Computed values

Crystal & Symmetry & System & Theory & Result \\
\hline
rhombohedral MoSeTe & R3m & +3% (0001) biaxial strain, out-of-plane dimension fixed & r²SCAN+rVV10 & calculated smallest direct gap 1.110 eV \\
orthorhombic HfTi3Ir4 & Imm2 & - & DFT-PBEsol & incompressibility 236 GPa \\